Simulation summary

crystal	symmetry	case	functional	remark	result
α-Al2O3	R-3c, No. 167	interstitial H atom, q = +1, w/o free-carrier scattering, directional avg.	PBEsol (partly with r²SCAN force constants) + T-matrix and Boltzmann transport	the same calculation in r2SCAN missed its lab check on dopants that give free carriers; the defect's scattering is probably a little low	defect concentration giving Δκ_L/κ_L,0 = −10% at 300 K 1.4e+20 cm⁻³
4H-SiC	-	substitutional O impurity at the C site, 4H polytype, off-center O on the hexagonal C site, neutral charge state, directionally averaged	r²SCAN + T-matrix and Boltzmann transport	this method missed its lab check; rough, as a distortion around the defect is nearly unstable	defect concentration giving Δκ_L/κ_L,0 = −10% at 300 K 1.7e+18 cm⁻³; defect concentration giving Δκ_L/κ_L,0 = −50% at 300 K 2.7e+19 cm⁻³
MgO	Fm-3m	interstitial Al, charge +3, no free-carrier scattering	HSE06 (partly with r²SCAN force constants) + T-matrix and Boltzmann transport	the same calculation in r2SCAN missed its lab check on dopants that give free carriers; the defect's scattering is probably a little low	defect concentration giving Δκ_L/κ_L,0 = −10% at 300 K 1.2e+19 cm⁻³; defect concentration giving Δκ_L/κ_L,0 = −50% at 300 K 1.5e+20 cm⁻³
wurtzite ZnO	-	substitutional Bi impurity at the Zn site, q = +1, w/o free-carrier scattering, directional avg.	r²SCAN + T-matrix and Boltzmann transport	this method missed its lab check on dopants that give free carriers; the defect's scattering is probably a little low	defect concentration giving Δκ_L/κ_L,0 = −10% at 300 K 4.2e+18 cm⁻³; defect concentration giving Δκ_L/κ_L,0 = −50% at 300 K 9.4e+19 cm⁻³
cubic diamond (C)	-	Te on a lattice site, q = +2, without phonon-carrier scattering	HSE06 (partly with r²SCAN force constants) + T-matrix and Boltzmann transport	the same calculation in r2SCAN missed its lab check on dopants that give free carriers; from a small supercell, whose images affect the defect strongly	defect concentration giving Δκ_L/κ_L,0 = −10% at 300 K 9.9e+17 cm⁻³; defect concentration giving Δκ_L/κ_L,0 = −50% at 300 K 1.6e+19 cm⁻³
AlSb	F-43m, No. 216	interstitial Ni atom, charge state q = 0	r²SCAN + T-matrix and Boltzmann transport	this method missed its lab check	defect concentration giving Δκ_L/κ_L,0 = −10% at 300 K 5.4e+18 cm⁻³; defect concentration giving Δκ_L/κ_L,0 = −50% at 300 K 7.7e+19 cm⁻³
corundum-type Ga2O3	-	substitutional As impurity at the Ga site, q = +2, w/o free-carrier scattering, directional avg.	HSE06 (partly with r²SCAN force constants) + T-matrix and Boltzmann transport	the same calculation in r2SCAN missed its lab check on dopants that give free carriers; the defect's scattering is probably a little low	defect concentration giving Δκ_L/κ_L,0 = −10% at 300 K 1.9e+20 cm⁻³
rutile SnO2	-	V_O, q = +2, w/o free-carrier scattering, directional avg.	PBEsol (partly with r²SCAN force constants) + T-matrix and Boltzmann transport	the same calculation in r2SCAN missed its lab check on dopants that give free carriers; the defect's scattering is probably a little low; a lower structure may have been missed; this charge state may not be the stable one	defect concentration giving Δκ_L/κ_L,0 = −10% at 300 K 2.7e+19 cm⁻³; defect concentration giving Δκ_L/κ_L,0 = −50% at 300 K 3.6e+20 cm⁻³
zinc-blende InAs	-	V_As, q = +3, without phonon-carrier scattering	r²SCAN + T-matrix and Boltzmann transport	this method missed its lab check on dopants that give free carriers; the defect's scattering is probably a little low; the host's gap nearly or wholly closes in this functional; a lower structure may have been missed; this charge state may not be the stable one	defect concentration giving Δκ_L/κ_L,0 = −10% at 300 K 1.9e+18 cm⁻³; defect concentration giving Δκ_L/κ_L,0 = −50% at 300 K 3.3e+19 cm⁻³
cubic BN	-	substitutional Ti impurity at the B site, q = +1, without phonon-carrier scattering	HSE06 (partly with r²SCAN force constants) + T-matrix and Boltzmann transport	the same calculation in r2SCAN missed its lab check on dopants that give free carriers; the defect's scattering is probably a little low; from a small supercell, whose images affect the defect strongly	defect concentration giving Δκ_L/κ_L,0 = −10% at 300 K 2.7e+18 cm⁻³; defect concentration giving Δκ_L/κ_L,0 = −50% at 300 K 5.1e+19 cm⁻³
diamond cubic Si	-	interstitial Mg atom, q = +2, without phonon-carrier scattering	r²SCAN + T-matrix and Boltzmann transport	this method missed its lab check on dopants that give free carriers	defect concentration giving Δκ_L/κ_L,0 = −10% at 300 K 1.9e+19 cm⁻³; defect concentration giving Δκ_L/κ_L,0 = −50% at 300 K 3.5e+20 cm⁻³
bixbyite In2O3	Ia-3, No. 206	substitutional C impurity at the In site, In position with site symmetry C2, charge state q = +1, C off-centre in the optimised geometry, similar to an interstitial with a neighbouring vacancy, phonon scattering by mobile carriers omitted	PBEsol (partly with r²SCAN force constants) + T-matrix and Boltzmann transport	the same calculation in r2SCAN missed its lab check on dopants that give free carriers; the defect's scattering is probably a little low; rough, as an atom is too loosely held to be harmonic	defect concentration giving Δκ_L/κ_L,0 = −10% at 300 K 1.6e+19 cm⁻³; defect concentration giving Δκ_L/κ_L,0 = −50% at 300 K 2.7e+20 cm⁻³
cubic AlP	-	substitutional O impurity at the P site, off-centre O configuration with q = -1, phonon–electron scattering omitted	r²SCAN + T-matrix and Boltzmann transport	this method missed its lab check on dopants that give free carriers; the defect's scattering is probably a little low	defect concentration giving Δκ_L/κ_L,0 = −10% at 300 K 6.9e+18 cm⁻³; defect concentration giving Δκ_L/κ_L,0 = −50% at 300 K 8.4e+19 cm⁻³
β-Si3N4	-	substitutional Li impurity at the Si site, q = -3, w/o free-carrier scattering, directional avg.	PBEsol (partly with r²SCAN force constants) + T-matrix and Boltzmann transport	the same calculation in r2SCAN missed its lab check on dopants that give free carriers; the defect's scattering is probably a little low; this method makes the pure crystal's conductivity far too high; a defect's relative effect may be much too large	defect concentration giving Δκ_L/κ_L,0 = −10% at 300 K 7.5e+18 cm⁻³; defect concentration giving Δκ_L/κ_L,0 = −50% at 300 K 1.1e+20 cm⁻³
zinc-blende GaAs	F-43m, No. 216	substitutional Nb impurity at the Ga site, charge q = 0, 2S = 2	r²SCAN + T-matrix and Boltzmann transport	this method missed its lab check; leaves out scattering by the defect's spin or reorientation	defect concentration giving Δκ_L/κ_L,0 = −10% at 300 K 2.6e+19 cm⁻³; defect concentration giving Δκ_L/κ_L,0 = −50% at 300 K 4.1e+20 cm⁻³
zinc-blende GaSb	F-43m, No. 216	substitutional Te impurity at the Sb site, q = +1, without phonon-carrier scattering	HSE06 (partly with r²SCAN force constants) + T-matrix and Boltzmann transport	the same calculation in r2SCAN missed its lab check on dopants that give free carriers; the defect's scattering is probably a little low	defect concentration giving Δκ_L/κ_L,0 = −10% at 300 K 8.8e+19 cm⁻³